Formula & Symmetry & Theory & Remark & Result \\
\hline
Ti₄CoIn₃ & P4/mmm, no. 123 & r²SCAN & - & resistivity times mean free path along worst axis 35.9 ×10⁻¹⁶ Ω m²; spin polarisation of current 0.0 % \\
CsRbAs₂P & Fmmm, no. 69 & r2SCAN+rVV10 & - & mean Bader charge (Cs) 0.76 e; mean Bader charge (Rb) 0.76 e; mean Bader charge (As) -0.44 e; mean Bader charge (P) -0.64 e \\
LaHoPdSe₃ & P2₁/m, no. 11 & r²SCAN & 4f levels left out & energy above hull 25 meV/atom; density 7.40 g/cm³ \\
Ge₂Se₃ & R3̄m, no. 166 & r2SCAN+rVV10 & - & mean Bader charge (Ge) 0.83 e; mean Bader charge (Se) -0.55 e \\
Na₄PtO₄ & C2/m, no. 12 & r²SCAN & - & nearest neighbours (Pt–O) 1.90 Å; nearest neighbours (Na–O) 2.25 Å \\
Sm₂SiCl₂ & P3̄m1, no. 164 & r2SCAN+rVV10 & - & nearest neighbours (Sm–Cl) 2.86 Å; nearest neighbours (Sm–Si) 2.91 Å \\
CaMn(SO4)2 & C2/m & r2SCAN+U & - & electron density of states mass 4.9 m_e; effective density of conduction states at 300 K 2.8e+20 per cm³; distance to the next conduction band of its spin 0.07 eV; hole mass 5.7 m_e; hole density of states mass 6.6 m_e; effective density of valence states at 300 K 4.3e+20 per cm³ \\
Y₈CuTe₄Se₃ & R3̄m, no. 166 & r2SCAN+rVV10 & - & reflectance (450 nm) 23 %; reflectance (550 nm) 22 %; reflectance (633 nm) 33 %; reflectance (650 nm) 36 % \\
CoIr₄ & R3̄m, no. 166 & r²SCAN & - & shear modulus 204 GPa; Young's modulus 508 GPa; Poisson ratio 0.25; density 20.1 g/cm³; hydrostatic bulk modulus 336 GPa; universal anisotropy index 0.34 \\
KCuZrTe₂S & Cmcm, no. 63 & r2SCAN+rVV10 & - & electrons per atom (filled shells, K 3p) 6.0; band centre from the Fermi level (filled shells, K 3p) -14.58 eV; electrons per atom (filled shells, Cu 3d) 9.7; band centre from the Fermi level (filled shells, Cu 3d) -2.80 eV; electrons per atom (filled shells, Zr 4d) 2.8; band centre from the Fermi level (filled shells, Zr 4d) -3.37 eV \\
Na₅H₇Se₄O₁₈ & P1̄, no. 2 & r2SCAN shifted to the HSE06 gap & - & onset of direct absorption at 1 per μm 6.35 eV; computed onset above band gap 0.63 eV; onset of direct absorption at 10 per μm 6.92 eV; direct absorption at 589 nm 0.00 per μm; efficiency of an ideal solar cell 0.5 μm thick by direct absorption 0.0 % \\
MnRhGa₂ & P4/mmm, no. 123 & r²SCAN & - & energy of formation -0.42 eV per atom \\
BaAl₂Si₂ & I4/mmm, no. 139 & r²SCAN & - & interband ε2 (0.5 eV) 13; interband ε2 (0.75 eV) 11; interband ε2 (1 eV) 9.1; interband ε2 (1.25 eV) 8.0; interband ε2 (1.5 eV) 7.4; interband ε2 (2 eV) 12 \\
MnIn6Cl8 & R-3 & r2SCAN+U+rVV10 & - & net moment 0.00 μB per atom \\
Cs₂AsOF₅ & I4mm, no. 107 & r²SCAN & - & energy above hull 0.0 meV/atom; cohesive energy 3.83 eV/atom; density 4.08 g/cm³ \\
Li₄CoSnO₆ & C2, no. 5 & r2SCAN+U & - & electron density of states mass 8.8 m_e; effective density of conduction states at 300 K 6.5e+20 per cm³; distance to the next conduction band of its spin 0.06 eV; hole mass 4.6 m_e; hole density of states mass 5.2 m_e; effective density of valence states at 300 K 2.9e+20 per cm³ \\
SrPd₄Si₄ & P4₂/nmc, no. 137 & r²SCAN & - & absorption of a small sphere in water (400 to 700 nm) 17 μm²/μm³; absorption of a small sphere in water (700 to 1350 nm) 5.4 μm²/μm³ \\
Zr₃CBiN & P3̄m1, no. 164 & r²SCAN & - & permittivity at 633 nm (ε1) -11; permittivity at 633 nm (ε2) 19 \\
fluorite-type NbH2 & Fm-3m & r²SCAN & - & states at the Fermi level 0.31 per eV per atom \\
Sc4AsP2S & P2/m & r²SCAN & - & absorption of a small sphere in water (400 to 700 nm) 12 μm²/μm³; absorption of a small sphere in water (700 to 1350 nm) 9.4 μm²/μm³ \\
Lu5Ni2In4 & Pbam & r²SCAN & - & electrons per atom (filled shells, In 5s) 1.1; band centre from the Fermi level (filled shells, In 5s) -6.08 eV; electrons per atom (filled shells, In 5p) 2.3; band centre from the Fermi level (filled shells, In 5p) -2.55 eV \\
Cu₈Si & I4/mmm, no. 139 & r²SCAN & - & interband ε2 (3 eV) 8.0; interband ε2 (5 eV) 6.1 \\
LaCo₂Si₂ & P4/nmm, no. 129 & r²SCAN & - & mean Bader basin volume (La) 19.4 Å³; mean Bader basin volume (Co) 14.4 Å³; mean Bader basin volume (Si) 15.4 Å³ \\
Na₂Mg₂US₆ & C2/m, no. 12 & r2SCAN shifted to the HSE06 gap & - & refractive index at 589 nm (perpendicular to the ab plane) 2.34; refractive index at 589 nm (along a) 2.58; refractive index at 589 nm (along b) 2.63 \\